First-principles data

According to r2SCAN+rVV10, Cs/1H-WS2 free-standing monolayer with two adjacent top-face S monovacancies (one Cs atom) (where it lands from above) has a Bader charge of Cs of 0.88 e, a Hirshfeld moment of Cs of 0.01 μB, a net spin moment of 1 μB, a shortest Cs-S distance of 3.57 Å and a shortest Cs-W distance of 4.09 Å.